Relaxed structures from a DFT study of Mn on In's site at the In core of the Lomer edge dislocation in InP (F-43m)

They can include metastable forms and reference structures, such as a clean host or a free molecule. Learned potentials proposed many of the starting structures, and made any amorphous part.

The defect in the dipole's cell (In279MnP280, charge +1, net moment 5 μB), relaxed in r2SCAN:
560
Lattice="20.6708 -20.9767 -2.0937 20.6722 20.9767 2.0832 0 0 16.707" pbc="T T T"
In 20.703 -18.763 -0.005
P 22.861 -17.259 -0.007
P 18.73 -17.212 -0.006
In 21.263 -12.773 -0.007
In 25.398 -12.801 -0.008
In 17.213 -12.653 -0.005
In 13.134 -12.456 -0.004
P 23.348 -11.263 -0.009
P 27.553 -11.344 -0.008
P 19.283 -11.202 -0.008
P 11.022 -11.104 -0.002
P 15.235 -11.107 -0.003
In 8.95 -6.944 0.004
In 13.114 -6.935 -0.001
In 17.203 -6.837 -0.005
In 21.203 -6.741 -0.008
In 25.355 -6.734 -0.009
In 33.803 -6.651 -0.01
In 29.581 -6.649 -0.009
P 11.027 -5.567 0.017
P 6.938 -5.447 0.012
P 15.119 -5.437 -0.003
P 19.129 -5.226 -0.012
P 23.237 -5.225 -0.009
P 27.414 -5.175 -0.009
P 35.973 -5.177 -0.01
P 31.694 -5.06 -0.009
In 12.414 -1.177 0.045
In 16.365 -0.887 -0.048
In 1.564 -0.767 0.002
In 5.716 -0.842 0.011
In 20.481 -0.773 -0.012
In 24.684 -0.738 -0.008
In 38.699 -0.737 -0.01
In 28.965 -0.65 -0.009
In 34.418 -0.649 -0.01
In 9.68 -1.163 0.068
P 20.231 -20.21 2.082
In 23.124 -15.782 2.081
In 19.005 -15.746 2.082
P 21.111 -14.25 2.081
P 25.281 -14.31 2.081
P 17.119 -14.086 2.083
In 19.301 -9.757 2.082
In 23.366 -9.761 2.08
In 27.548 -9.792 2.08
In 11.027 -9.702 2.086
In 15.227 -9.704 2.085
P 8.921 -8.339 2.092
P 13.128 -8.334 2.087
P 17.273 -8.257 2.083
P 25.451 -8.255 2.08
P 21.317 -8.222 2.08
P 29.622 -8.204 2.08
In 11.029 -4.134 2.092
In 7.06 -4.013 2.094
In 15.005 -4.017 2.086
In 18.908 -3.773 2.081
In 23.018 -3.742 2.081
In 27.261 -3.663 2.08
In 36.124 -3.664 2.079
In 31.691 -3.51 2.079
P 9.079 -2.584 2.093
P 12.98 -2.591 2.086
P 5.253 -2.281 2.091
P 16.802 -2.28 2.079
P 20.885 -2.224 2.081
P 25.047 -2.209 2.081
P 38.341 -2.209 2.078
P 29.364 -2.117 2.08
P 34.023 -2.117 2.079
In 8.514 2.029 2.099
In 13.555 2.01 2.084
In 4.213 2.188 2.091
In 17.838 2.172 2.077
In 22.012 2.207 2.08
In 26.103 2.245 2.081
In 37.285 2.248 2.078
In 29.917 2.754 2.079
In 33.471 2.756 2.079
P 11.025 3.212 2.086
P 6.462 3.615 2.087
P 15.591 3.613 2.082
P 19.856 3.713 2.081
P 23.986 3.761 2.081
P 27.81 4.066 2.08
P 35.578 4.069 2.078
P 31.694 4.468 2.079
In 8.944 8.021 2.088
In 13.101 8.015 2.085
In 17.319 8.167 2.081
In 21.451 8.193 2.079
In 25.503 8.317 2.081
In 29.584 8.519 2.081
P 11.024 9.611 2.085
P 15.164 9.628 2.084
P 19.369 9.708 2.082
P 23.432 9.768 2.08
P 27.481 9.866 2.084
In 25.521 14.133 2.083
In 17.357 14.237 2.083
In 21.511 14.228 2.083
P 19.48 15.748 2.083
P 23.592 15.744 2.084
In 20.704 -18.763 4.169
P 22.861 -17.258 4.17
P 18.73 -17.212 4.17
In 21.264 -12.774 4.17
In 25.399 -12.801 4.17
In 17.213 -12.653 4.171
In 13.134 -12.456 4.172
P 23.349 -11.264 4.17
P 27.553 -11.344 4.168
P 19.284 -11.204 4.171
P 11.023 -11.104 4.173
P 15.234 -11.107 4.172
In 8.951 -6.927 4.173
In 13.103 -6.925 4.172
In 17.198 -6.836 4.171
In 21.207 -6.746 4.17
In 25.358 -6.736 4.169
In 33.804 -6.651 4.167
In 29.582 -6.649 4.168
P 11.025 -5.548 4.173
P 6.936 -5.438 4.175
P 15.116 -5.439 4.171
P 19.132 -5.233 4.171
P 23.239 -5.227 4.17
P 27.416 -5.176 4.169
P 35.973 -5.177 4.167
P 31.694 -5.06 4.168
In 9.664 -1.219 4.178
In 12.404 -1.226 4.168
In 1.566 -0.767 4.175
In 5.726 -0.838 4.174
In 16.337 -0.85 4.172
In 20.482 -0.774 4.17
In 24.686 -0.739 4.169
In 28.966 -0.65 4.168
In 38.7 -0.737 4.166
In 34.419 -0.649 4.167
P 7.943 0.617 4.175
P 14.117 0.613 4.171
P 3.754 0.738 4.175
P 18.299 0.736 4.171
P 22.487 0.765 4.17
P 26.7 0.825 4.169
P 36.688 0.827 4.166
P 30.577 1.373 4.168
P 32.811 1.375 4.167
In 11.025 4.813 4.173
In 6.657 5.114 4.175
In 15.393 5.104 4.172
In 19.593 5.185 4.171
In 23.711 5.224 4.17
In 27.696 5.499 4.169
In 35.693 5.502 4.167
In 31.694 5.82 4.168
P 8.923 6.449 4.174
P 13.126 6.445 4.173
P 17.437 6.662 4.171
P 21.605 6.722 4.17
P 25.596 6.888 4.17
P 29.589 7.129 4.169
P 33.799 7.13 4.167
In 11.023 11.174 4.173
In 15.168 11.178 4.172
In 19.351 11.209 4.171
In 23.417 11.212 4.17
In 27.493 11.268 4.171
P 17.266 12.718 4.172
P 25.445 12.716 4.171
P 13.096 12.771 4.173
P 21.402 12.751 4.171
In 19.697 17.234 4.172
In 23.813 17.208 4.172
P 21.835 18.754 4.171
P 20.23 -20.209 6.258
In 23.124 -15.78 6.257
In 19.005 -15.746 6.259
P 25.283 -14.313 6.259
P 21.11 -14.249 6.259
P 17.119 -14.086 6.26
In 19.301 -9.757 6.26
In 23.366 -9.76 6.259
In 27.548 -9.792 6.257
In 11.027 -9.702 6.26
In 15.227 -9.704 6.258
P 8.921 -8.339 6.256
P 13.128 -8.334 6.257
P 17.274 -8.258 6.259
P 25.451 -8.255 6.258
P 21.316 -8.221 6.261
P 29.622 -8.204 6.257
In 11.029 -4.134 6.254
In 7.06 -4.013 6.256
In 15.005 -4.017 6.256
In 18.908 -3.773 6.26
In 23.018 -3.742 6.259
In 27.261 -3.663 6.257
In 36.123 -3.664 6.255
In 31.691 -3.51 6.256
P 9.079 -2.584 6.26
P 12.98 -2.592 6.252
P 5.253 -2.281 6.258
P 16.802 -2.28 6.264
P 20.885 -2.224 6.26
P 25.047 -2.209 6.258
P 38.341 -2.209 6.254
P 29.364 -2.117 6.257
P 34.023 -2.117 6.255
In 8.514 2.029 6.25
In 13.555 2.01 6.259
In 4.213 2.188 6.26
In 17.838 2.172 6.264
In 22.012 2.206 6.26
In 26.102 2.245 6.258
In 37.285 2.248 6.254
In 29.917 2.754 6.256
In 33.471 2.756 6.256
P 11.025 3.212 6.261
P 6.462 3.615 6.262
P 15.591 3.612 6.261
P 19.856 3.713 6.26
P 23.985 3.761 6.259
P 27.81 4.066 6.257
P 35.578 4.069 6.255
P 31.694 4.468 6.256
In 8.944 8.021 6.259
In 13.101 8.015 6.26
In 17.319 8.167 6.262
In 21.451 8.192 6.262
In 25.503 8.318 6.258
In 29.585 8.52 6.257
P 11.024 9.611 6.261
P 15.163 9.628 6.26
P 19.369 9.709 6.261
P 23.431 9.768 6.259
P 27.481 9.867 6.258
In 25.526 14.14 6.258
In 17.357 14.237 6.26
In 21.511 14.229 6.259
P 19.479 15.748 6.259
P 23.59 15.744 6.258
In 20.704 -18.763 8.345
P 22.862 -17.257 8.346
P 18.73 -17.212 8.347
In 21.263 -12.773 8.348
In 25.398 -12.8 8.347
In 17.213 -12.653 8.348
In 13.134 -12.456 8.349
P 23.348 -11.263 8.348
P 27.553 -11.343 8.346
P 19.283 -11.202 8.35
P 11.022 -11.104 8.348
P 15.235 -11.107 8.346
In 8.95 -6.943 8.343
In 13.114 -6.936 8.346
In 17.204 -6.837 8.347
In 21.203 -6.74 8.349
In 25.356 -6.734 8.346
In 33.803 -6.651 8.344
In 29.581 -6.649 8.345
P 11.027 -5.567 8.329
P 6.939 -5.446 8.338
P 15.119 -5.437 8.344
P 23.237 -5.225 8.348
P 27.414 -5.175 8.346
P 35.973 -5.177 8.343
P 31.693 -5.06 8.345
In 9.679 -1.163 8.288
In 12.413 -1.177 8.291
In 1.563 -0.767 8.349
In 5.715 -0.842 8.338
In 24.684 -0.738 8.348
In 38.699 -0.737 8.342
In 28.965 -0.65 8.346
In 34.418 -0.649 8.344
P 7.928 0.626 8.342
P 3.752 0.74 8.35
P 22.486 0.765 8.349
P 26.699 0.825 8.347
P 36.688 0.827 8.343
P 30.577 1.372 8.345
P 32.811 1.375 8.345
In 11.02 4.827 8.335
In 23.708 5.223 8.349
In 27.694 5.499 8.346
In 35.692 5.502 8.344
In 31.693 5.82 8.345
P 13.126 6.447 8.348
P 8.918 6.454 8.348
P 25.594 6.886 8.346
P 29.587 7.129 8.345
P 33.799 7.13 8.344
In 11.022 11.174 8.349
In 15.167 11.178 8.349
In 19.35 11.21 8.349
In 23.417 11.214 8.347
In 27.494 11.269 8.344
P 17.265 12.718 8.349
P 25.446 12.717 8.345
P 13.096 12.771 8.349
P 21.402 12.752 8.347
In 19.697 17.234 8.347
In 23.813 17.208 8.344
P 21.835 18.754 8.346
P 19.129 -5.226 8.354
In 16.365 -0.887 8.391
In 20.481 -0.772 8.352
P 14.146 0.623 8.352
P 18.299 0.735 8.352
In 6.659 5.111 8.35
In 15.39 5.099 8.355
In 19.586 5.176 8.356
P 17.434 6.659 8.35
P 21.599 6.716 8.35
P 9.124 -2.64 10.339
P 12.95 -2.642 10.347
P 20.227 -20.206 10.436
In 23.125 -15.781 10.435
In 19.004 -15.745 10.436
P 21.111 -14.251 10.436
P 25.283 -14.313 10.435
P 17.119 -14.085 10.437
In 19.299 -9.753 10.438
In 23.363 -9.758 10.436
In 27.547 -9.792 10.434
In 11.026 -9.708 10.438
In 15.232 -9.707 10.434
P 8.918 -8.346 10.431
P 13.129 -8.341 10.431
P 17.271 -8.252 10.439
P 25.45 -8.254 10.435
P 21.314 -8.218 10.438
P 29.621 -8.204 10.434
In 11.042 -4.237 10.449
In 7.038 -4.045 10.424
In 15.069 -4.008 10.424
In 18.87 -3.744 10.432
In 23.004 -3.737 10.436
In 27.256 -3.662 10.434
In 36.124 -3.665 10.432
In 31.69 -3.51 10.433
P 5.264 -2.28 10.434
P 20.872 -2.222 10.441
P 25.04 -2.209 10.436
P 38.343 -2.209 10.431
P 29.361 -2.117 10.434
P 34.023 -2.118 10.432
In 8.537 2.036 10.402
In 13.512 2.017 10.42
In 4.217 2.195 10.427
In 22.001 2.204 10.441
In 26.097 2.245 10.435
In 37.284 2.248 10.431
In 29.915 2.754 10.433
In 33.469 2.756 10.433
P 11.015 3.233 10.428
P 6.474 3.61 10.443
P 15.572 3.601 10.439
P 19.835 3.696 10.442
P 23.978 3.758 10.436
P 27.807 4.065 10.434
P 35.577 4.068 10.432
P 31.692 4.468 10.433
In 8.944 8.023 10.437
In 13.098 8.014 10.437
In 17.317 8.166 10.439
In 21.451 8.194 10.437
In 25.502 8.318 10.433
In 29.584 8.519 10.433
P 11.023 9.612 10.438
P 15.162 9.627 10.438
P 19.367 9.708 10.437
P 23.432 9.769 10.436
P 27.48 9.866 10.431
In 25.522 14.134 10.434
In 17.357 14.237 10.437
In 21.511 14.229 10.435
P 19.48 15.748 10.435
P 23.592 15.744 10.433
P 16.801 -2.217 10.54
In 17.819 2.138 10.47
In 20.704 -18.763 12.526
P 22.862 -17.257 12.525
P 18.73 -17.211 12.524
In 21.263 -12.773 12.524
In 25.398 -12.8 12.523
In 17.212 -12.652 12.525
In 13.135 -12.457 12.526
P 23.348 -11.263 12.523
P 27.553 -11.343 12.523
P 19.283 -11.203 12.524
P 11.022 -11.106 12.526
P 15.234 -11.105 12.525
In 8.927 -6.968 12.527
In 13.136 -6.956 12.526
In 17.199 -6.821 12.524
In 21.194 -6.733 12.524
In 25.352 -6.733 12.523
In 33.803 -6.651 12.521
In 29.58 -6.649 12.522
P 11.025 -5.614 12.527
P 6.944 -5.435 12.529
P 15.108 -5.422 12.524
P 19.125 -5.213 12.524
P 23.233 -5.224 12.523
P 27.412 -5.175 12.522
P 35.973 -5.177 12.52
P 31.693 -5.06 12.521
In 9.113 -1.525 12.53
In 13.054 -1.484 12.523
In 1.55 -0.773 12.529
In 5.648 -0.837 12.528
Mn 16.306 -0.824 12.525
In 20.428 -0.76 12.524
In 24.67 -0.737 12.523
In 38.697 -0.738 12.52
In 28.96 -0.649 12.522
In 34.417 -0.649 12.521
P 18.198 0.644 12.525
P 7.953 0.655 12.528
P 14.181 0.695 12.525
P 3.729 0.766 12.529
P 22.462 0.754 12.524
P 26.691 0.822 12.523
P 36.687 0.827 12.519
P 30.574 1.372 12.522
P 32.809 1.374 12.521
In 11.018 4.827 12.527
In 6.661 5.115 12.528
In 15.384 5.096 12.525
In 19.587 5.178 12.524
In 23.708 5.224 12.524
In 27.694 5.499 12.522
In 35.692 5.502 12.52
In 31.693 5.82 12.521
P 13.122 6.448 12.526
P 8.919 6.456 12.527
P 17.43 6.656 12.525
P 21.599 6.717 12.524
P 25.594 6.887 12.522
P 29.587 7.129 12.521
P 33.798 7.13 12.52
In 11.021 11.175 12.527
In 15.166 11.178 12.526
In 19.35 11.21 12.525
In 23.417 11.215 12.524
In 27.489 11.262 12.519
P 17.265 12.718 12.525
P 25.447 12.719 12.524
P 13.095 12.771 12.526
P 21.402 12.753 12.524
In 19.698 17.232 12.524
In 23.813 17.203 12.521
P 21.839 18.754 12.521
P 16.802 -2.216 14.51
P 20.231 -20.209 14.613
In 23.124 -15.78 14.614
In 19.004 -15.745 14.613
P 25.283 -14.313 14.61
P 21.11 -14.25 14.612
P 17.118 -14.085 14.613
In 19.299 -9.753 14.611
In 23.363 -9.758 14.61
In 27.547 -9.792 14.611
In 11.027 -9.708 14.615
In 15.232 -9.707 14.616
P 8.918 -8.346 14.624
P 13.129 -8.341 14.62
P 17.271 -8.252 14.609
P 25.45 -8.254 14.61
P 21.314 -8.219 14.61
P 29.621 -8.204 14.61
In 11.042 -4.237 14.604
In 7.038 -4.045 14.633
In 15.069 -4.008 14.624
In 18.87 -3.745 14.616
In 23.004 -3.736 14.61
In 27.256 -3.662 14.61
In 36.124 -3.665 14.609
In 31.69 -3.51 14.61
P 5.264 -2.28 14.622
P 20.872 -2.222 14.607
P 25.04 -2.209 14.61
P 38.343 -2.209 14.608
P 29.361 -2.117 14.61
P 34.023 -2.118 14.609
In 13.512 2.017 14.631
In 17.819 2.137 14.579
In 4.217 2.195 14.63
In 22.001 2.205 14.607
In 26.098 2.245 14.611
In 37.284 2.249 14.608
In 29.915 2.754 14.61
In 33.469 2.756 14.609
P 11.015 3.233 14.625
P 6.474 3.609 14.613
P 15.572 3.602 14.612
P 19.835 3.696 14.607
P 23.978 3.758 14.611
P 27.807 4.065 14.61
P 35.577 4.069 14.609
P 31.692 4.468 14.61
In 8.944 8.023 14.618
In 13.098 8.014 14.615
In 17.317 8.166 14.611
In 21.45 8.193 14.611
In 25.503 8.318 14.611
In 29.583 8.518 14.61
P 11.023 9.612 14.616
P 15.162 9.627 14.614
P 19.368 9.708 14.613
P 23.432 9.768 14.611
P 27.481 9.867 14.611
In 25.523 14.138 14.612
In 17.358 14.237 14.614
In 21.512 14.229 14.612
P 19.481 15.749 14.613
P 23.593 15.746 14.612
P 9.124 -2.64 14.721
P 12.95 -2.643 14.699
In 8.537 2.036 14.654
P 7.928 0.626 16.715
P 14.146 0.623 16.698
P 3.753 0.739 16.708
P 18.299 0.735 16.697
P 22.486 0.766 16.699
P 26.699 0.825 16.699
P 36.688 0.827 16.696
P 30.577 1.372 16.698
P 32.811 1.375 16.698
In 11.02 4.827 16.718
In 6.659 5.111 16.706
In 15.39 5.099 16.696
In 19.586 5.176 16.692
In 23.708 5.223 16.698
In 27.694 5.499 16.699
In 35.692 5.502 16.697
In 31.693 5.82 16.698
P 13.126 6.447 16.704
P 8.918 6.454 16.706
P 17.434 6.659 16.7
P 21.599 6.716 16.698
P 25.594 6.887 16.699
P 29.587 7.129 16.699
P 33.798 7.131 16.698
In 11.022 11.174 16.704
In 15.167 11.178 16.702
In 19.35 11.21 16.701
In 23.417 11.214 16.699
In 27.489 11.262 16.703
P 17.266 12.718 16.702
P 25.447 12.719 16.699
P 13.096 12.771 16.703
P 21.402 12.752 16.701
In 19.698 17.232 16.702
In 23.813 17.203 16.703
P 21.839 18.754 16.703
